Simulation summary

formula  space group  case  theory  remark  result
Y6SbTe3S2  #12  -  PET-MAD-S 1.6 (machine-learned potential)  -  lowest optical phonon at the zone centre (negative if imaginary) 64.62 cm⁻¹
barium disilicide (BaSi2)  #191  Au-on-Si substitution (Au(Si)), 12.5% Au substitution  optB88-vdW  -  density of states within about 0.4 eV of the Fermi level 0.426 states/eV per atom
NbRhCoGa  #216  -  r²SCAN  -  density of states within about 0.4 eV of the Fermi level 0.222 states/eV per atom; spin polarisation near the Fermi level 82.44 %; largest spin moment on one atom 1.677 μB
PbSnS2  P1  P substituting for S (site 2 of 6), 1 in 12  LDA  -  calculated gap between filled and empty levels 0.000 eV
NiCu2Sn4(010)  #12  6.2-Å-thick slab  r²SCAN  -  mean distance to the nearest neighbour 2.555 Å; distance between the film's outermost nuclei 4.319 Å; shortest distance between two atoms 2.506 Å
AgPdAl3  #156  -  HSE06  -  calculated band gap 0.0 eV
Zr5ZnSn3  #193  Hg-on-Zn substitution (Hg(Zn)), 1-in-4 replacement  PBEsol  -  density of states within about 0.4 eV of the Fermi level 0.722 states/eV per atom
Ir2Sn3  #15  -  LDA  -  density of states within about 0.2 eV of the Fermi level 0.386 states/eV per atom
Sr4HgPb2  #166  -  PBEsol  -  formation energy -0.6 eV/atom
In2Ga2P3As  #8  Al-on-In substitution (Al(In)) (next to 4 P), 1-in-8 replacement  vdW-DF  doubtful: it includes the strain energy of another functional's geometry  substitution energy -1.1 eV
Zr3IrRhAuZn3  #143  In-on-Ir substitution (In(Ir)), 1-in-6 replacement  PBEsol  -  substitution energy 1.4 eV
CaAuAs(11-20)  #186  8.8-Å-thick slab  TM  doubtful: it includes the strain energy of another functional's geometry  surface energy 1.0 J/m2
Mn3N  P-6m2  (11-20) surface, 7.7 Å film  PBEsol  doubtful  surface energy 3.6 J/m2
Ti3TaMn2  #123  -  r²SCAN  -  density of states within about 0.2 eV of the Fermi level 0.995 states/eV per atom
BaAg2Sn2  I4/mmm  Rb substituting for Ba, 1 in 5  PBEsol  -  density of states within about 0.4 eV of the Fermi level 0.413 states/eV per atom
Rb2AgCoCl6(10-10)  #164  5.9-Å-thick slab  r²SCAN  -  ionization potential 5.1 eV
sodium metathioborate (NaBS2)  #167  Sb-on-S substitution (Sb(S)) (2-fold site), 1-in-24 replacement  PBEsol  -  net spin moment of the cell 1 μB; largest spin moment on one atom 0.163 μB
V4CrMn  #123  neutral vanadium vacancy (Vac(V)) (next to 1 Cr, 4 Mn and 9 V), 24-atom supercell  PBEsol  -  density of states within about 0.4 eV of the Fermi level 1.095 states/eV per atom
CdHg4SSe4  #119  -  r²SCAN  -  lattice constant a 4.337 Å; lattice constant c 30.50 Å; density 7.309 g/cm³; mean distance to the nearest neighbour 2.640 Å; shortest distance between two atoms 2.586 Å
Cs2MgFeH6  #164  -  SG4  -  volume 16 Å³/atom
CaAu2AgZn2  P-3m1  -  HSE12s  -  density of states within about 0.2 eV of the Fermi level 0.321 states/eV per atom
lanthanum lutetium oxide (LaLuO3)  #12  -  r²SCAN  -  bulk modulus 130 GPa
MgCdCu2O4  #65  -  SOGGA  -  calculated band gap 0.0 eV
tristrontium dibismuthide (Sr3Bi2)  #167  (10-11) slab, 10.4-Å-thick slab  MACE-MPA-0 (machine-learned potential)  -  surface energy 0.4 J/m2